Relaxed structures from a DFT study of interstitial H near the interface of pseudomorphic In0.5Ga0.5P on GaAs(001)

They can include metastable forms and reference structures, such as a clean host or a free molecule. Learned potentials proposed many of the starting structures, and made any amorphous part.

A periodic cell (As48Ga76HIn20P48, charge +1), relaxed in r2SCAN:
193
Lattice="11.3359 0 0 0 11.3359 0 0 0 33.8213" pbc="T T T"
Ga 2.822 2.853 0.645
Ga 8.491 2.851 0.645
Ga 2.824 8.524 0.649
Ga 8.493 8.516 0.644
Ga 5.656 0.015 0.679
Ga 11.324 0.018 0.678
Ga 5.66 5.683 0.678
Ga 11.323 5.684 0.678
As 1.397 1.453 2.07
As 7.065 1.452 2.069
As 4.254 4.243 2.07
As 9.922 4.242 2.071
As 1.397 7.121 2.069
As 7.066 7.12 2.071
As 4.253 9.913 2.074
As 9.922 9.91 2.069
Ga 2.825 0.014 3.467
Ga 8.493 0.011 3.464
Ga 5.659 2.845 3.506
Ga 11.327 2.846 3.507
Ga 2.825 5.68 3.464
Ga 8.494 5.679 3.465
Ga 5.66 8.514 3.507
Ga 11.327 8.514 3.507
As 4.24 1.419 4.897
As 9.908 1.417 4.895
As 1.416 4.268 4.895
As 7.083 4.267 4.896
As 4.24 7.086 4.896
As 9.908 7.085 4.896
As 1.415 9.936 4.896
As 7.084 9.936 4.896
Ga 5.662 0.007 6.313
Ga 11.329 0.007 6.313
Ga 2.827 2.841 6.31
Ga 8.495 2.841 6.309
Ga 5.662 5.675 6.313
Ga 11.33 5.675 6.313
Ga 2.828 8.509 6.31
Ga 8.496 8.509 6.309
As 1.412 1.422 7.723
As 7.08 1.422 7.723
As 4.248 4.253 7.723
As 9.915 4.253 7.723
As 1.412 7.09 7.723
As 7.08 7.09 7.723
As 4.248 9.921 7.723
As 9.915 9.921 7.723
Ga 2.829 0.002 9.137
Ga 8.498 0.002 9.136
Ga 5.663 2.836 9.136
Ga 11.332 2.836 9.136
Ga 2.83 5.67 9.136
Ga 8.498 5.67 9.137
Ga 5.664 8.504 9.136
Ga 11.331 8.504 9.136
As 9.918 1.417 10.55
As 1.414 4.248 10.55
As 4.25 7.085 10.549
As 7.083 9.916 10.55
As 4.25 1.418 10.551
As 7.082 4.248 10.55
As 9.918 7.086 10.551
As 1.414 9.916 10.55
Ga 2.832 2.832 11.965
Ga 8.5 2.831 11.963
Ga 5.665 5.665 11.961
Ga 11.334 5.665 11.959
Ga 2.832 8.497 11.962
Ga 8.5 8.5 11.965
Ga 5.667 11.333 11.959
Ga 11.333 11.333 11.96
As 1.422 1.403 13.378
As 7.091 1.403 13.377
As 4.246 4.254 13.379
As 9.914 4.253 13.375
As 1.423 7.07 13.377
As 7.089 7.071 13.378
As 4.248 9.919 13.373
As 9.914 9.922 13.379
Ga 5.669 2.826 14.765
Ga 11.334 2.827 14.764
Ga 2.833 5.66 14.812
Ga 8.502 5.66 14.807
Ga 0.001 8.494 14.765
Ga 5.667 8.495 14.766
Ga 2.836 11.324 14.804
Ga 8.502 11.33 14.812
As 4.268 1.42 16.197
As 9.933 1.432 16.205
As 1.405 4.216 16.203
As 7.077 4.216 16.201
As 4.265 7.099 16.205
As 9.934 7.095 16.2
As 1.411 9.885 16.2
As 7.074 9.887 16.204
Ga 2.834 2.808 17.616
Ga 8.505 2.825 17.634
Ga 5.672 5.655 17.591
Ga 11.334 5.655 17.596
Ga 2.835 8.49 17.633
Ga 8.506 8.489 17.625
Ga 0.008 11.325 17.59
Ga 5.673 11.326 17.6
P 1.474 1.32 18.93
P 7.147 1.321 18.934
P 4.198 4.302 18.902
P 9.866 4.325 18.935
P 1.472 6.984 18.927
P 7.148 6.984 18.922
P 4.195 9.997 18.931
P 9.874 9.992 18.915
In 0 2.819 20.341
In 5.669 2.827 20.334
Ga 2.83 5.614 20.319
In 5.675 8.49 20.318
In 11.332 8.49 20.33
Ga 8.527 11.324 20.346
Ga 8.505 5.657 20.361
Ga 2.833 11.325 20.359
P 4.139 7.02 21.701
P 7.244 9.886 21.742
P 4.107 1.436 21.778
P 9.801 1.414 21.784
P 1.545 4.224 21.776
P 7.223 4.218 21.772
P 9.79 7.092 21.773
P 1.548 9.889 21.772
In 5.738 0.044 23.099
Ga 2.81 8.369 23.079
Ga 8.508 2.823 23.203
Ga 2.854 2.861 23.215
In 5.683 5.652 23.173
In 11.333 5.66 23.176
Ga 8.507 8.493 23.199
In 11.331 11.303 23.193
P 4.34 9.661 24.35
P 1.506 1.45 24.627
P 7.195 1.423 24.629
P 4.129 4.276 24.629
P 9.791 4.257 24.614
P 1.528 7.085 24.614
P 7.22 7.065 24.614
P 9.778 9.924 24.626
H 3.399 10.438 25.081
Ga 8.491 0.011 26.048
In 5.675 2.874 26.037
Ga 2.82 5.683 26.048
Ga 8.511 5.671 26.045
In 11.321 8.514 26.029
In 11.295 2.878 26.077
In 5.721 8.438 26.101
Ga 2.525 0.369 26.417
P 9.783 1.419 27.478
P 1.521 4.288 27.482
P 7.196 4.284 27.476
P 4.109 7.091 27.483
P 9.801 7.094 27.468
P 1.489 9.938 27.511
P 7.188 9.952 27.476
P 4.168 1.508 27.563
Ga 2.811 2.917 28.946
Ga 8.488 2.854 28.882
In 5.659 5.688 28.933
In 11.321 5.693 28.937
Ga 2.841 8.523 28.913
Ga 8.493 8.515 28.876
In 11.282 0.032 28.98
In 5.669 11.332 28.967
P 1.533 1.469 30.329
P 7.207 1.466 30.326
P 9.777 4.242 30.317
P 1.534 7.135 30.324
P 7.208 7.13 30.315
P 4.109 9.912 30.341
P 9.759 9.898 30.337
P 4.12 4.274 30.355
Ga 2.818 0.025 31.736
Ga 8.485 0.02 31.735
Ga 2.82 5.705 31.743
Ga 8.492 5.684 31.721
In 5.66 2.85 31.783
In 11.318 2.859 31.779
In 5.666 8.512 31.779
In 11.324 8.518 31.781
P 4.178 1.345 33.169
P 9.846 1.344 33.168
P 1.467 4.362 33.167
P 7.14 4.36 33.166
P 4.181 7.02 33.176
P 9.845 7.008 33.165
P 1.466 10.028 33.168
P 7.135 10.026 33.17

A periodic cell (As48Ga76HIn20P48, charge +1), relaxed in HSE06:
193
Lattice="11.3359 0 0 0 11.3359 0 0 0 33.8213" pbc="T T T"
Ga 2.838 2.818 0.636
Ga 8.504 2.826 0.631
Ga 2.839 8.489 0.631
Ga 8.506 8.491 0.632
Ga 0.002 5.659 0.664
Ga 5.674 5.658 0.664
Ga 0.006 11.327 0.665
Ga 5.673 11.325 0.664
As 1.409 1.427 2.063
As 7.076 1.431 2.058
As 4.264 4.222 2.057
As 9.931 4.223 2.059
As 1.408 7.098 2.058
As 7.076 7.098 2.059
As 4.264 9.889 2.058
As 9.932 9.89 2.058
Ga 0.002 2.828 3.497
Ga 5.67 2.828 3.497
Ga 2.836 5.661 3.455
Ga 8.504 5.662 3.456
Ga 0.002 8.496 3.496
Ga 5.67 8.496 3.497
Ga 2.837 11.328 3.458
Ga 8.504 11.33 3.455
As 4.246 1.406 4.889
As 9.914 1.406 4.888
As 1.422 4.256 4.888
As 7.089 4.256 4.888
As 4.246 7.074 4.888
As 9.914 7.074 4.888
As 1.422 9.923 4.889
As 7.09 9.924 4.888
Ga 2.834 2.833 6.304
Ga 8.502 2.833 6.304
Ga 0 5.667 6.307
Ga 5.668 5.667 6.308
Ga 2.834 8.5 6.304
Ga 8.502 8.501 6.304
Ga 0 11.335 6.308
Ga 5.668 11.335 6.308
As 1.414 1.42 7.72
As 7.082 1.42 7.72
As 4.249 4.251 7.72
As 9.917 4.252 7.72
As 1.414 7.088 7.72
As 7.082 7.088 7.72
As 4.249 9.919 7.72
As 9.917 9.919 7.72
Ga 2.832 0.004 9.136
Ga 8.5 0.004 9.135
Ga 5.666 2.838 9.135
Ga 11.334 2.838 9.135
Ga 2.832 5.672 9.135
Ga 8.5 5.672 9.136
Ga 5.666 8.506 9.135
Ga 11.334 8.506 9.135
As 4.248 1.425 10.552
As 9.915 1.426 10.551
As 1.412 4.257 10.55
As 7.08 4.255 10.552
As 4.247 7.093 10.552
As 9.916 7.093 10.552
As 1.412 9.923 10.552
As 7.08 9.924 10.551
Ga 5.664 0.008 11.964
Ga 11.331 0.009 11.962
Ga 2.83 2.845 11.965
Ga 8.498 2.842 11.968
Ga 5.664 5.676 11.963
Ga 11.333 5.676 11.964
Ga 2.83 8.51 11.968
Ga 8.498 8.511 11.966
As 1.414 1.423 13.379
As 7.084 1.419 13.385
As 4.239 4.271 13.383
As 9.909 4.27 13.384
As 1.416 7.088 13.385
As 7.084 7.088 13.381
As 4.24 9.939 13.384
As 9.907 9.939 13.383
Ga 2.826 0.018 14.811
Ga 8.496 0.012 14.819
Ga 5.661 2.847 14.773
Ga 11.331 2.846 14.774
Ga 2.829 5.681 14.819
Ga 8.496 5.682 14.814
Ga 5.664 8.514 14.773
Ga 11.329 8.516 14.773
As 4.251 1.455 16.211
As 9.923 1.454 16.215
As 1.398 4.243 16.215
As 7.065 4.247 16.21
As 4.257 7.124 16.213
As 9.92 7.124 16.212
As 1.395 9.921 16.207
As 7.066 9.91 16.216
Ga 5.655 0.015 17.603
Ga 11.325 0.015 17.611
Ga 2.828 2.852 17.643
Ga 8.493 2.853 17.635
Ga 5.664 5.686 17.608
Ga 11.326 5.686 17.603
Ga 2.829 8.534 17.627
Ga 8.494 8.516 17.645
P 1.465 1.349 18.944
P 7.123 1.353 18.928
P 4.191 4.354 18.94
P 9.851 4.355 18.936
P 1.462 7.043 18.915
P 7.13 7.021 18.948
P 4.19 10.019 18.944
P 9.853 10.018 18.947
In 5.666 2.852 20.339
In 11.322 2.852 20.327
Ga 2.832 5.728 20.329
In 11.329 8.516 20.343
Ga 2.829 0.017 20.369
Ga 8.471 0.017 20.355
Ga 8.493 5.685 20.371
In 5.662 8.523 20.351
P 9.76 1.455 21.75
P 1.516 4.322 21.708
P 4.12 1.452 21.78
P 7.202 4.25 21.78
P 4.123 7.117 21.785
P 9.781 7.123 21.779
P 1.549 9.907 21.786
P 7.192 9.928 21.792
Ga 2.852 2.974 23.082
In 11.26 11.299 23.104
In 5.668 0.039 23.198
Ga 8.491 2.849 23.203
In 5.665 5.681 23.181
In 11.316 5.69 23.178
Ga 2.808 8.481 23.219
Ga 8.492 8.519 23.207
P 1.317 1.682 24.352
P 7.215 1.418 24.628
P 4.138 4.257 24.617
P 9.782 4.278 24.616
P 1.528 7.066 24.631
P 7.203 7.084 24.615
P 4.163 9.891 24.628
P 9.808 9.92 24.632
H 2.263 0.915 25.078
In 5.676 2.828 26.027
Ga 2.841 5.66 26.047
Ga 8.486 5.671 26.044
In 11.322 8.467 26.036
Ga 8.506 11.331 26.047
In 11.276 2.905 26.098
In 5.705 8.462 26.074
Ga 3.143 10.964 26.425
P 4.178 1.405 27.51
P 9.815 1.391 27.472
P 7.192 4.246 27.464
P 1.548 4.251 27.479
P 4.146 7.056 27.477
P 9.806 7.058 27.472
P 7.21 9.922 27.474
P 1.487 9.831 27.562
Ga 2.819 2.82 28.908
Ga 8.505 2.826 28.87
In 5.677 5.648 28.927
In 0.002 5.654 28.925
Ga 2.851 8.423 28.942
Ga 8.51 8.488 28.877
In 11.328 0.011 28.959
In 5.718 11.311 28.972
P 1.546 1.428 30.332
P 7.234 1.442 30.329
P 4.133 4.209 30.314
P 9.795 4.213 30.306
P 1.536 7.066 30.346
P 7.215 7.098 30.307
P 4.135 9.875 30.319
P 9.795 9.878 30.316
Ga 2.841 5.636 31.733
Ga 8.505 5.658 31.709
Ga 2.844 11.316 31.725
Ga 8.513 11.321 31.725
In 5.673 2.824 31.767
In 11.331 2.829 31.766
In 0.001 8.491 31.769
In 5.679 8.483 31.766
P 7.15 4.33 33.15
P 4.197 1.317 33.153
P 9.865 1.32 33.156
P 1.478 4.318 33.161
P 4.197 6.983 33.152
P 9.86 6.985 33.151
P 1.481 9.993 33.154
P 7.149 9.994 33.153

A periodic cell (As48Ga76HIn20P48, charge +1), relaxed in HSE06:
193
Lattice="11.3359 0 0 0 11.3359 0 0 0 33.8213" pbc="T T T"
Ga 2.829 2.833 0.627
Ga 8.497 2.833 0.627
Ga 2.83 8.5 0.627
Ga 8.497 8.501 0.626
Ga 5.663 -0.001 0.659
Ga 11.329 0 0.661
Ga 5.663 5.667 0.66
Ga 11.331 5.667 0.659
As 1.402 1.437 2.057
As 7.07 1.437 2.056
As 4.258 4.229 2.056
As 9.926 4.229 2.056
As 1.403 7.105 2.056
As 7.071 7.105 2.056
As 4.258 9.897 2.056
As 9.925 9.897 2.057
Ga 2.832 0 3.451
Ga 8.499 0 3.452
Ga 5.666 2.834 3.492
Ga 11.334 2.835 3.493
Ga 2.832 5.668 3.452
Ga 8.5 5.668 3.451
Ga 5.666 8.502 3.493
Ga 11.334 8.502 3.493
As 4.245 1.409 4.887
As 9.913 1.409 4.887
As 1.421 4.259 4.888
As 7.089 4.258 4.887
As 4.245 7.077 4.887
As 9.913 7.077 4.887
As 1.421 9.926 4.887
As 7.089 9.926 4.887
Ga 0 0.001 6.305
Ga 5.669 0.001 6.305
Ga 2.835 2.835 6.301
Ga 8.502 2.835 6.301
Ga 0.001 5.669 6.305
Ga 5.668 5.668 6.305
Ga 2.834 8.502 6.301
Ga 8.502 8.503 6.301
As 1.418 1.419 7.72
As 7.086 1.419 7.72
As 4.253 4.25 7.72
As 9.921 4.25 7.72
As 1.418 7.087 7.72
As 7.086 7.087 7.72
As 4.254 9.918 7.719
As 9.921 9.918 7.72
Ga 2.838 0.001 9.133
Ga 8.505 0.001 9.135
Ga 0.003 2.835 9.134
Ga 5.671 2.835 9.134
Ga 2.837 5.669 9.135
Ga 8.505 5.669 9.134
Ga 0.003 8.503 9.134
Ga 5.671 8.503 9.134
As 4.256 1.419 10.553
As 9.924 1.42 10.553
As 1.42 4.25 10.554
As 7.089 4.25 10.553
As 4.256 7.088 10.553
As 9.924 7.087 10.553
As 1.423 9.918 10.552
As 7.088 9.918 10.554
Ga 0.009 0.003 11.961
Ga 5.674 0.002 11.964
Ga 2.84 2.836 11.967
Ga 8.508 2.837 11.967
Ga 0.005 5.669 11.964
Ga 5.674 5.67 11.963
Ga 2.84 8.504 11.967
Ga 8.507 8.503 11.967
As 1.427 1.412 13.388
As 7.098 1.411 13.386
As 4.254 4.26 13.385
As 9.919 4.261 13.388
As 1.429 7.077 13.386
As 7.096 7.077 13.387
As 4.252 9.928 13.387
As 9.927 9.927 13.381
Ga 2.841 0.003 14.817
Ga 8.52 0.003 14.809
Ga 0.007 2.839 14.778
Ga 5.678 2.838 14.774
Ga 2.843 5.669 14.817
Ga 8.508 5.67 14.822
Ga 0.007 8.502 14.775
Ga 5.675 8.503 14.775
As 4.272 1.442 16.214
As 9.939 1.442 16.22
As 1.413 4.236 16.22
As 7.082 4.23 16.222
As 4.271 7.104 16.218
As 9.941 7.107 16.221
As 1.412 9.899 16.217
As 7.097 9.897 16.202
Ga 0.01 0.003 17.61
Ga 5.703 0.008 17.584
Ga 2.845 2.841 17.64
Ga 8.513 2.838 17.649
Ga 0.01 5.672 17.62
Ga 5.676 5.668 17.616
Ga 2.84 8.501 17.636
Ga 8.508 8.501 17.642
P 1.486 1.334 18.944
P 7.141 1.344 18.947
P 4.199 4.337 18.949
P 7.154 7 18.947
P 4.252 9.988 18.903
P 9.86 10.016 18.948
P 9.878 4.33 18.956
P 1.475 7.018 18.962
Ga 2.941 0.028 20.293
In 11.284 8.488 20.345
In 0.032 2.844 20.355
In 5.669 2.841 20.357
Ga 2.838 5.668 20.38
Ga 8.511 5.668 20.38
In 5.684 8.492 20.354
Ga 8.472 11.321 20.374
P 1.753 9.769 21.644
P 4.134 1.433 21.794
P 9.732 1.491 21.751
P 1.54 4.252 21.795
P 7.197 4.256 21.786
P 4.156 7.074 21.786
P 9.787 7.096 21.81
P 7.197 9.907 21.798
H 1.164 10.745 22.481
In 5.666 0.005 23.212
Ga 2.825 2.844 23.202
Ga 8.455 2.88 23.232
In 5.664 5.65 23.219
In 11.331 5.666 23.212
Ga 8.458 8.482 23.213
Ga 2.915 8.435 23.265
In 10.938 0.315 23.553
P 7.192 1.419 24.642
P 4.124 4.234 24.637
P 9.8 4.254 24.641
P 1.53 7.079 24.637
P 7.181 7.078 24.646
P 4.141 9.923 24.645
P 1.531 1.436 24.657
P 9.726 9.853 24.712
Ga 8.441 -0.001 26.114
In 5.658 2.831 26.076
In 11.327 2.872 26.113
Ga 2.833 5.661 26.059
Ga 8.494 5.668 26.063
In 0.021 8.483 26.097
In 5.659 8.497 26.082
Ga 2.822 11.312 26.077
P 4.123 1.402 27.474
P 9.796 1.404 27.482
P 1.532 4.277 27.497
P 7.188 4.261 27.476
P 4.13 7.067 27.479
P 9.798 7.07 27.481
P 1.52 9.929 27.495
P 7.162 9.921 27.511
In 5.64 0.005 28.949
In 11.323 0.002 28.941
Ga 2.828 2.829 28.887
Ga 8.489 2.836 28.884
In 5.662 5.665 28.931
In 11.323 5.672 28.945
Ga 2.83 8.493 28.889
Ga 8.497 8.497 28.891
P 1.535 1.441 30.316
P 7.2 1.443 30.314
P 4.12 4.223 30.313
P 9.783 4.222 30.316
P 1.535 7.11 30.32
P 7.203 7.106 30.315
P 4.11 9.888 30.323
P 9.785 9.892 30.317
Ga 8.492 0 31.713
Ga 2.829 5.665 31.714
Ga 8.495 5.666 31.715
Ga 2.823 11.334 31.718
In 5.662 2.835 31.761
In 11.329 2.834 31.761
In 5.663 8.499 31.76
In 11.33 8.503 31.763
P 4.185 1.329 33.149
P 9.852 1.329 33.149
P 1.471 4.336 33.15
P 4.186 6.996 33.149
P 9.854 6.996 33.149
P 7.138 10.005 33.149
P 7.139 4.337 33.152
P 1.468 10.005 33.154

A periodic cell (As48Ga76HIn20P48, net moment 1 μB), relaxed in HSE06:
193
Lattice="11.3359 0 0 0 11.3359 0 0 0 33.8213" pbc="T T T"
Ga 2.846 2.806 0.633
Ga 8.513 2.82 0.624
Ga 2.847 8.483 0.624
Ga 8.514 8.484 0.627
Ga 0.009 5.651 0.658
Ga 5.682 5.651 0.659
Ga 0.017 11.319 0.661
Ga 5.681 11.318 0.656
As 1.417 1.419 2.067
As 7.083 1.425 2.056
As 4.271 4.215 2.058
As 9.936 4.217 2.06
As 1.414 7.092 2.057
As 7.083 7.092 2.06
As 4.27 9.884 2.057
As 9.939 9.885 2.058
Ga 2.842 5.656 3.45
Ga 8.51 11.325 3.45
Ga 0.008 2.823 3.493
Ga 5.676 2.822 3.493
Ga 8.51 5.657 3.454
Ga 0.009 8.491 3.492
Ga 5.676 8.491 3.493
Ga 2.845 11.321 3.456
As 4.252 1.402 4.889
As 9.918 1.402 4.888
As 1.427 4.252 4.888
As 7.094 4.252 4.889
As 4.25 7.07 4.888
As 9.919 7.071 4.889
As 1.427 9.918 4.89
As 7.095 9.921 4.888
Ga 2.838 2.829 6.303
Ga 8.506 2.83 6.303
Ga 0.004 5.664 6.306
Ga 5.672 5.664 6.306
Ga 2.838 8.496 6.303
Ga 8.506 8.498 6.302
Ga 0.004 11.331 6.306
Ga 5.673 11.331 6.307
As 1.417 1.419 7.721
As 7.085 1.419 7.72
As 4.252 4.25 7.72
As 9.92 4.25 7.72
As 1.417 7.087 7.721
As 7.085 7.087 7.72
As 4.252 9.918 7.721
As 9.92 9.918 7.721
Ga 2.834 0.002 9.137
Ga 8.502 0.003 9.136
Ga 0 2.837 9.136
Ga 5.668 2.836 9.136
Ga 2.834 5.671 9.136
Ga 8.502 5.67 9.137
Ga 0 8.504 9.136
Ga 5.668 8.504 9.136
As 4.248 1.426 10.553
As 9.914 1.426 10.551
As 1.412 4.258 10.551
As 7.08 4.256 10.553
As 4.248 7.094 10.552
As 9.917 7.094 10.553
As 1.412 9.924 10.553
As 7.08 9.925 10.552
Ga 5.665 0.009 11.967
Ga 11.33 0.01 11.965
Ga 2.83 2.846 11.968
Ga 8.498 2.842 11.972
Ga 5.663 5.677 11.966
Ga 11.333 5.678 11.967
Ga 2.83 8.511 11.971
Ga 8.498 8.512 11.969
As 1.41 1.428 13.378
As 7.082 1.422 13.387
As 4.237 4.274 13.385
As 9.908 4.272 13.384
As 1.415 7.09 13.387
As 7.082 7.091 13.381
As 4.239 9.941 13.385
As 9.905 9.942 13.385
Ga 2.821 0.023 14.811
Ga 8.494 0.015 14.826
Ga 5.659 2.85 14.78
Ga 11.328 2.85 14.782
Ga 2.827 5.684 14.826
Ga 8.494 5.685 14.817
Ga 5.662 8.517 14.778
Ga 11.328 8.52 14.779
As 4.241 1.459 16.209
As 9.92 1.458 16.219
As 1.394 4.248 16.219
As 7.064 4.251 16.21
As 4.255 7.128 16.216
As 9.916 7.127 16.211
As 1.393 9.93 16.206
As 7.062 9.914 16.218
Ga 5.642 0.019 17.605
Ga 11.323 0.021 17.622
Ga 8.488 2.858 17.645
Ga 5.663 5.689 17.615
Ga 11.321 5.693 17.612
Ga 2.826 8.544 17.632
Ga 2.822 2.855 17.653
Ga 8.492 8.52 17.652
P 7.104 1.361 18.918
P 4.189 4.359 18.938
P 9.849 4.359 18.939
P 7.127 7.026 18.95
P 1.455 7.061 18.91
P 4.186 10.023 18.95
P 9.849 10.021 18.947
P 1.46 1.355 18.952
Ga 8.449 0.021 20.345
Ga 2.828 5.743 20.323
Ga 2.823 0.021 20.387
In 5.653 2.854 20.355
In 11.319 2.86 20.351
Ga 8.49 5.69 20.382
In 5.66 8.526 20.367
In 11.329 8.529 20.361
P 9.723 1.46 21.723
P 1.526 4.341 21.697
P 4.116 1.452 21.792
P 7.192 4.258 21.782
P 4.117 7.12 21.783
P 9.784 7.125 21.783
P 1.542 9.919 21.802
P 7.195 9.933 21.793
In 11.238 0.002 23.097
Ga 2.83 2.974 23.094
In 5.65 0.015 23.219
Ga 8.48 2.85 23.208
In 5.659 5.689 23.197
In 11.323 5.688 23.188
Ga 2.83 8.5 23.237
Ga 8.496 8.523 23.219
P 1.217 1.772 24.28
P 7.204 1.418 24.631
P 4.137 4.252 24.621
P 9.756 4.301 24.609
P 1.531 7.074 24.634
P 7.201 7.093 24.623
P 4.179 9.87 24.648
P 9.82 9.925 24.633
H 2.052 0.832 25.19
Ga 2.841 5.659 26.049
Ga 8.477 5.683 26.042
Ga 8.508 11.332 26.047
In 5.659 2.814 26.054
In 11.254 2.927 26.07
In 0.009 8.489 26.061
In 5.694 8.472 26.077
Ga 2.985 11.111 26.272
P 4.196 1.378 27.531
P 9.83 1.388 27.468
P 1.548 4.239 27.474
P 7.201 4.24 27.465
P 4.153 7.045 27.484
P 9.814 7.058 27.47
P 7.218 9.917 27.478
P 1.536 9.813 27.577
Ga 2.848 2.802 28.884
Ga 8.515 2.814 28.867
In 0.014 5.65 28.916
In 5.683 5.637 28.923
Ga 2.851 8.412 28.942
Ga 8.52 8.486 28.873
In 0.019 11.317 28.929
In 5.719 11.311 28.964
P 1.555 1.42 30.321
P 7.252 1.427 30.337
P 4.137 4.201 30.317
P 9.805 4.209 30.305
P 7.223 7.091 30.307
P 4.144 9.865 30.322
P 9.809 9.877 30.316
P 1.549 7.045 30.361
In 0.008 2.817 31.75
Ga 2.848 5.619 31.736
Ga 8.514 5.651 31.702
Ga 2.851 11.31 31.71
Ga 8.53 11.315 31.723
In 5.684 2.812 31.753
In 0.011 8.482 31.757
In 5.686 8.477 31.759
P 7.156 4.322 33.148
P 4.205 1.31 33.15
P 9.879 1.315 33.16
P 1.484 4.302 33.168
P 4.205 6.975 33.155
P 9.868 6.98 33.151
P 1.489 9.986 33.152
P 7.16 9.986 33.154

A periodic cell (As48Ga76HIn20P48, net moment 1 μB), relaxed in HSE06:
193
Lattice="11.3359 0 0 0 11.3359 0 0 0 33.8213" pbc="T T T"
Ga 2.835 2.83 0.619
Ga 8.504 2.832 0.617
Ga 0.001 5.665 0.65
Ga 5.671 5.665 0.649
Ga 2.836 8.5 0.617
Ga 8.504 8.498 0.617
Ga 0.003 11.332 0.65
Ga 5.669 11.333 0.65
As 1.408 1.435 2.052
As 7.076 1.436 2.051
As 4.263 4.228 2.051
As 9.931 4.228 2.052
As 1.408 7.104 2.051
As 7.076 7.103 2.052
As 4.263 9.896 2.052
As 9.931 9.896 2.051
Ga 2.836 5.667 3.446
Ga 8.504 5.667 3.447
Ga 2.836 11.334 3.448
Ga 8.504 11.335 3.446
Ga 0.002 2.832 3.487
Ga 5.67 2.833 3.487
Ga 0.002 8.501 3.487
Ga 5.67 8.5 3.487
As 4.248 1.409 4.885
As 9.915 1.409 4.885
As 1.423 4.258 4.884
As 7.091 4.258 4.885
As 4.247 7.077 4.885
As 9.915 7.077 4.885
As 1.423 9.926 4.885
As 7.091 9.926 4.885
Ga 0.002 0.001 6.304
Ga 5.67 0 6.304
Ga 2.836 2.835 6.301
Ga 8.504 2.834 6.301
Ga 0.002 5.668 6.304
Ga 5.67 5.668 6.304
Ga 2.836 8.502 6.301
Ga 8.504 8.502 6.301
As 1.417 1.42 7.72
As 7.086 1.42 7.72
As 4.253 4.251 7.72
As 9.921 4.251 7.72
As 1.418 7.087 7.72
As 7.085 7.088 7.72
As 4.253 9.919 7.72
As 9.92 9.919 7.72
Ga 2.835 0.002 9.138
Ga 8.503 0.002 9.138
Ga 0.001 2.836 9.138
Ga 5.67 2.836 9.137
Ga 2.835 5.67 9.138
Ga 8.503 5.67 9.138
Ga 0.002 8.504 9.137
Ga 5.669 8.504 9.138
As 4.253 1.422 10.555
As 9.92 1.422 10.556
As 1.417 4.253 10.556
As 7.085 4.252 10.556
As 4.252 7.09 10.556
As 9.921 7.09 10.555
As 1.417 9.92 10.555
As 7.085 9.921 10.556
Ga 0 0.003 11.971
Ga 5.669 0.005 11.972
Ga 2.836 2.839 11.974
Ga 8.503 2.838 11.976
Ga 0.001 5.672 11.972
Ga 5.669 5.672 11.971
Ga 2.835 8.506 11.976
Ga 8.504 8.506 11.975
As 1.423 1.413 13.387
As 7.09 1.414 13.392
As 4.247 4.264 13.392
As 9.914 4.264 13.391
As 1.422 7.082 13.392
As 7.091 7.082 13.389
As 4.246 9.933 13.391
As 9.914 9.932 13.392
Ga 2.833 0.007 14.829
Ga 8.502 0.005 14.831
Ga 0.003 2.838 14.784
Ga 5.669 2.84 14.789
Ga 2.835 5.675 14.831
Ga 8.502 5.674 14.83
Ga 0 8.508 14.789
Ga 5.669 8.508 14.785
As 4.26 1.446 16.225
As 9.934 1.445 16.221
As 1.405 4.234 16.222
As 7.074 4.237 16.225
As 4.263 7.116 16.223
As 9.929 7.113 16.225
As 1.405 9.907 16.225
As 7.072 9.903 16.224
Ga 5.663 0.005 17.625
Ga 11.334 0.008 17.63
Ga 5.669 5.679 17.626
Ga 11.335 5.671 17.623
Ga 2.833 2.844 17.661
Ga 8.509 2.842 17.654
Ga 2.836 8.514 17.656
Ga 8.501 8.51 17.661
P 7.145 1.341 18.938
P 1.472 7.011 18.94
P 1.47 1.345 18.957
P 4.197 4.345 18.952
P 9.866 4.34 18.957
P 7.138 7.013 18.957
P 4.194 10.011 18.959
P 9.864 10.007 18.956
In 5.683 2.844 20.346
Ga 2.83 0.013 20.397
Ga 8.489 0.005 20.382
In 0.003 2.842 20.37
Ga 2.836 5.691 20.379
Ga 8.502 5.678 20.391
In 0.005 8.501 20.358
In 5.666 8.512 20.37
P 4.146 1.457 21.772
P 9.762 1.458 21.78
P 1.531 4.277 21.781
P 7.203 4.251 21.79
P 4.12 7.115 21.796
P 9.791 7.112 21.792
P 1.526 9.909 21.789
P 7.204 9.916 21.798
In 5.657 0.011 23.205
Ga 2.876 2.919 23.175
Ga 8.485 2.853 23.228
In 5.668 5.686 23.196
In 11.324 5.686 23.209
Ga 2.828 8.517 23.231
Ga 8.49 8.503 23.223
In 11.24 11.306 23.163
H 2.571 0.337 23.585
P 1.736 1.214 24.429
P 7.194 1.42 24.633
P 9.809 4.248 24.63
P 4.148 4.278 24.641
P 1.53 7.091 24.635
P 7.207 7.077 24.634
P 4.157 9.906 24.648
P 9.779 9.91 24.652
In 0.028 2.793 26.011
Ga 8.509 5.66 26.047
Ga 8.488 0.005 26.061
In 5.664 2.833 26.056
Ga 2.832 5.678 26.057
In 0.002 8.503 26.061
In 5.681 8.484 26.059
Ga 2.879 11.286 26.137
P 4.155 1.413 27.5
P 9.812 1.405 27.464
P 1.536 4.242 27.455
P 7.199 4.257 27.468
P 4.142 7.073 27.479
P 9.81 7.07 27.469
P 1.519 9.911 27.506
P 7.195 9.922 27.477
In 11.326 0.004 28.925
Ga 2.834 2.838 28.879
Ga 8.505 2.829 28.863
In 0.004 5.651 28.9
In 5.671 5.662 28.915
Ga 2.836 8.486 28.887
Ga 8.506 8.497 28.868
In 5.679 11.328 28.932
P 1.543 1.44 30.309
P 7.219 1.439 30.313
P 4.129 4.225 30.312
P 9.796 4.222 30.302
P 1.54 7.091 30.309
P 7.213 7.105 30.305
P 4.126 9.889 30.313
P 9.793 9.889 30.311
In 0 2.833 31.745
In 5.671 2.829 31.746
Ga 2.836 5.662 31.706
Ga 8.505 5.664 31.697
In 0.003 8.495 31.742
In 5.672 8.496 31.746
Ga 2.834 11.333 31.703
Ga 8.505 11.332 31.706
P 4.193 1.327 33.145
P 9.863 1.328 33.145
P 1.477 4.332 33.146
P 7.147 4.334 33.142
P 4.194 6.995 33.145
P 9.861 6.994 33.143
P 1.477 10 33.143
P 7.146 10.001 33.145
